Computed values

Calculations on orthorhombic TcRu₃ [Pmma, No. 51] with DFT (r2SCAN) yield a shear modulus of 202 GPa and an elastic modulus of 506 GPa. Calculations on thiospinel NiCo₂S₄ with DFT (r2SCAN) yield a shear modulus of 60 GPa and an elastic modulus of 156 GPa.